[r²SCAN] tungsten carbide in P-6m2, Ti interstitial: partial charge on titanium from Bader analysis = 0.86 e, Ti magnetic moment = 0 μ_B, trace of the relaxation volume tensor = 15.9 Å³, d_min(Ti-C) = 2.08 Å, d_min(Ti-W) = 2.28 Å
[r²SCAN] niobium diboride in P6/mmm, vacancy-assisted Ti migration, occupying the Nb lattice site, associated with a missing Nb atom: Q_Bader(Ti), lowest-energy state = 1.52 e, local magnetic moment on Ti in the most stable configuration = 0 μ_B, ΔV_rel (ground state) = -6.5 Å³, shortest Ti–B interatomic distance in the most stable configuration = 2.42 Å, shortest Ti–Nb interatomic distance in the most stable configuration = 3.10 Å
[r²SCAN on r²SCAN+rVV10 geometries] adsorbate-free W (110) facet, Ti atom (in ClTi; bonded to Cl, and to 4 W of the surface) of the adsorbed product of the step TiCl2* → TiCl* + Cl* (earlier: TiCl4 dissociates at its bond to Cl, then the fragment gives Cl to the face), surface coverage 0.88 nm⁻² (remark: the product may have lower forms): Ti Bader charge (ground state) = 1.07 e, Ti Bader charge (core-hole state, incl. hole charge) = 0.71 e, extra electrons in the adsorbate's Bader volumes with the core hole relative to the ground state (overestimate of charge transfer) = 1.31
[r²SCAN on r²SCAN+rVV10 geometries] Ge(100)-(2×1) with one OH and one H coadsorbed on each dimer in a non-alternating arrangement along the row, Ti atom (in C6H18N3Ti; bonded to 3 N, and to O of the surface) of the adsorbed product of the step O-H* + Ti(NMe2)4 → O-Ti(NMe2)3* + HNMe2, surface coverage 0.78 nm⁻² (remark: the product may have lower forms): Ti Bader charge (ground state) = 2.08 e
[r²SCAN] molybdenum phosphide in P-6m2, Ti atom occupying a Mo lattice site: partial charge on titanium from Bader analysis = 1.42 e, Ti magnetic moment = 0 μ_B, trace of the relaxation volume tensor = 1.3 Å³, d_min(Ti-P) = 2.46 Å, d_min(Ti-Mo) = 3.19 Å
[r²SCAN on r²SCAN+rVV10 geometries] bare anatase TiO2(101), surface Ti atom (bonded to 5 O, and to O of the adsorbate; 0.7 Å below the adsorbate-free surface's top heavy atom) beside intact adsorbed hexafluoroacetylacetone (enol), coverage 0.86 per nm² (remark: at best metastable, as a reacted form is lower): Ti Bader charge (ground state) = 2.32 e